First-principles data

BaSr$_{2}$CdSi$_{2}$O$_{8}$ [No. 147] was studied in HSE06 hybrid DFT, where its magnetic moment per atom equals 0.0 μB per atom. Within DFT (PBE), Sc2IrPt3Ga2 [Pn-3m] is found to have a theoretical density of 12.90 g cm⁻³, an E$_{compound}$ − E$_{competing}$ phases of 60 meV/atom, an E$_{coh}$ of 5.55 eV per atom and an electronic density of states at the Fermi level N(E$_{F}$) of 0.63 per eV per atom. Within r²SCAN+U, CaNi3Mn4O12 [Im-3] is found to have a calculated VBM–CBM gap of 0.3 eV. Sb$_{2}$TeSe$_{2}$ [No. 160] was studied in HSE06 hybrid DFT, where its calculated VBM–CBM gap equals 0.4 eV. Within r2SCAN meta-GGA, VWB4 [P63mc] is found to have a theoretical density of 8.85 g cm⁻³, an E$_{compound}$ − E$_{competing}$ phases of 33 meV/atom, an E$_{coh}$ of 6.77 eV per atom and an electronic density of states at the Fermi level N(E$_{F}$) of 0.33 per eV per atom. Within DFT (PBE), La$_{2}$IrIn [No. 225] is found to have a mean atomic volume of 27 Å³/atom. Sr$_{2}$Cu$_{3}$O$_{4}$Cl$_{2}$ [No. 139] was studied in r2SCAN meta-GGA, where its theoretical density equals 4.39 g cm⁻³, its E$_{compound}$ − E$_{competing}$ phases equals 19 meV/atom and its E$_{coh}$ equals 4.43 eV per atom. Within r²SCAN+rVV10, LuBr3 [R-3c] is found to have a theoretical density of 5.59 g cm⁻³, an E$_{compound}$ − E$_{competing}$ phases of 45 meV/atom and an E$_{coh}$ of 4.25 eV per atom. In the lab, LuBr3 (R-3) shows a density of 5.17 g/cm³ (given as specific gravity). Within r2SCAN meta-GGA, ThRhSn [No. 216] is found to have a magnetic moment per atom of 0.2 μB per atom. Within r2SCAN meta-GGA, Sc$_{2}$Co$_{3}$Si [No. 194] is found to have a theoretical density of 5.90 g cm⁻³, an E$_{compound}$ − E$_{competing}$ phases of 14 meV/atom, an E$_{coh}$ of 5.00 eV per atom and an electronic density of states at the Fermi level N(E$_{F}$) of 0.682 per eV per atom. P4S3Br2 [C2] was studied in r²SCAN+D4, where its theoretical density equals 2.41 g cm⁻³ and its E$_{compound}$ − E$_{competing}$ phases equals 14 meV/atom. Within r2SCAN meta-GGA, Sr5Sm2O8 [P-3m1] is found to have a mean atomic volume of 17 Å³/atom. Within DFT (PBE), TaMnSi [P-62m] is found to have a mean atomic volume of 14 Å³/atom. Cl3Cs2I3Th [P1] was studied in r2SCAN meta-GGA, where its mean atomic volume equals 44 Å³/atom. Within r²SCAN+rVV10, AgBi$_{2}$O$_{2}$I$_{3}$ [No. 11] is found to have a theoretical density of 7.18 g cm⁻³, an E$_{compound}$ − E$_{competing}$ phases of 39 meV/atom, an E$_{coh}$ of 3.14 eV per atom and an electronic density of states at the Fermi level N(E$_{F}$) of 0.04 per eV per atom. Sr3SmZr4F25 [Cm] was studied in PBE0 (remark: 4f levels left out), where its calculated VBM–CBM gap equals 9.1 eV. Lu$_{6}$Os$_{7}$Ge$_{5}$ [No. 189] was studied in r2SCAN meta-GGA, where its mean atomic volume equals 18 Å³/atom. Within r2SCAN meta-GGA, PaSiN$_{3}$ [No. 167] is found to have a formation energy from the elements of -1.3 eV per atom. Within HSEsol, Cs$_{2}$CuInBr$_{6}$ [No. 139] is found to have a formation energy from the elements of -1.3 eV per atom. ordered NiTe$_{0.25}$Se$_{0.75}$ [No. 25] was studied in r2SCAN meta-GGA, where its theoretical density equals 7.35 g cm⁻³, its E$_{coh}$ equals 3.83 eV per atom and its electronic density of states at the Fermi level N(E$_{F}$) equals 0.154 per eV per atom. Within DFT (PBE), LiLa$_{4}$CoO$_{8}$ [No. 65] is found to have a mean atomic volume of 13 Å³/atom. PaOs$_{2}$IrB$_{2}$ [No. 65] was studied in DFT (PBEsol), where its excess of the DOS just below E$_{F}$ over the DOS just above E$_{F}$ equals 7 % and its DOS on the side of E$_{F}$ with fewer states equals 0.46 per eV per atom. Within r2SCAN meta-GGA, Li$_{5}$AgNb$_{4}$O$_{8}$ [No. 166] is found to have a calculated VBM–CBM gap of 0.0 eV. Within r2SCAN meta-GGA, Tl$_{2}$SnS$_{3}$ [No. 63] is found to have a calculated VBM–CBM gap of 1.2 eV. When Tl2SnS3 (monoclinic, C2/m) is measured, the band gap is 1.44 eV. Within r²SCAN+rVV10, SrCaLaI$_{7}$ [No. 12] is found to have a calculated VBM–CBM gap of 2.5 eV. CsTlTe$_{2}$ [No. 140] was studied in r²SCAN+rVV10, where its theoretical density equals 6.24 g cm⁻³, its E$_{compound}$ − E$_{competing}$ phases equals 11 meV/atom and its E$_{coh}$ equals 2.73 eV per atom. Within r2SCAN meta-GGA, LiHS [No. 36] is found to have a formation energy from the elements of -0.8 eV per atom. Experiment gives LiHS (phase not stated) a formation enthalpy of -254.4 kJ/mol, or -0.8789 eV/atom. Within r2SCAN meta-GGA, Zr2Ti3Si4 [P21/c] is found to have a formation energy from the elements of -1.0 eV per atom. KLiO [No. 64] was studied in r2SCAN meta-GGA, where its magnetic moment per atom equals 0.0 μB per atom. Within r²SCAN+rVV10, LiVSe$_{2}$ [No. 164] is found to have a mean atomic volume of 18 Å³/atom. Within r2SCAN meta-GGA, KLi$_{3}$PbO$_{4}$ [No. 87] (remark: the crystal is unstable) is found to have an energy cost of O$_{2}$ loss of 1.20 eV per molecule. Within r2SCAN meta-GGA, Cs$_{4}$CoO$_{2}$I [No. 65] is found to have a largest atomic magnetic moment of 1.69 μB, a saturation magnetic polarisation J$_{s}$ of 0.00 T and a ferromagnetic stabilization energy relative to the lowest competing magnetic order of -1 meV per magnetic atom.